First-principles data

DFT-PBEsol run on LaPdAgSn2 [P4/nmm, no. 129], (100)-oriented surface, 4.6 Å thick finished: density of states within about 0.2 eV of the Fermi energy = 0.746 states/eV per atom
r²SCAN+SOC run on MgPd5Al4 [P4/mmm, no. 123] finished: density of states within about 0.2 eV of the Fermi energy = 0.338 states/eV per atom
DFT-r2SCAN run on Ti5V7 [P-3m1], (10-10) surface, 8.6 Å film finished: density of states within about 0.2 eV of the Fermi energy = 1.445 states/eV per atom
MS0 run on HfPdAu2 [Pmmn, no. 59], (001)-oriented surface, 5.0 Å thick finished: density of states within about 0.2 eV of the Fermi energy = 0.490 states/eV per atom